Computed values

Task: estimate the PBEsol result for ScInGeSiO7 [P1].
Answer: effective mass of electrons 0.43 mₑ